Simulation summary

Compound	Space group	Functional	Average DOS within approximately ±0.2 eV of the Fermi level [states/eV per atom]
In<sub>2</sub>AlN<sub>2</sub>As	P3m1, No. 156	r²SCAN	0.179